{"formula": "trigonal ZnSn2Sb2", "sg": "P3m1, no. 156", "xc": "DFT-PBEsol", "enthalpy of formation [eV per atom]": 0.08}
{"formula": "tetragonal InTlHf2Sc4", "sg": "P4/mmm, no. 123", "case": "biaxially strained by +1.5% in the (001) plane", "xc": "DFT-r2SCAN", "ε_⊥ (normal to the (001) plane) [%]": -2.180}
{"formula": "monoclinic Ta2VSe4", "sg": "C2/m, no. 12", "xc": "BEEF-vdW", "mean density of states in a window of roughly ±0.2 eV centred on E_F [states/eV per atom]": 0.447, "spin polarisation near the Fermi level [%]": 32.43, "maximum site-projected spin moment [μ_B]": 2.029}
{"formula": "cubic Bi4Au3La3", "sg": "I-43d, no. 220", "case": "at 2 GPa", "xc": "PET-OMat-S (machine-learned potential)", "V/N [Å³/atom]": 27.6}
{"formula": "In3GaAs3P", "sg": "P4/mmm", "case": "+2.4% biaxial strain in the (001) plane", "xc": "MACE-MPA-0 (machine-learned potential)", "V/N [Å³/atom]": 22.6}
{"formula": "WTiS2Se2", "sg": "P3m1", "xc": "r2SCAN+rVV10", "ρ [g/cm³]": 6.288, "avg. NN distance r_NN [Å]": 2.483, "unit cell dimension a [Å]": 3.369, "unit-cell edge length c [Å]": 12.19, "mean Ti-site bond distance (CN = 6) [Å]": 2.415}
{"formula": "orthorhombic zinc silicon phosphide", "sg": "Pna21, no. 33", "xc": "DFT-r2SCAN", "V/N [Å³/atom]": 18.9}
{"formula": "orthorhombic Al4Sb3Se", "sg": "Cmmm, no. 65", "xc": "SCAN", "remark": "doubtful: it includes the strain energy of another functional's geometry", "enthalpy of formation [eV per atom]": -0.09}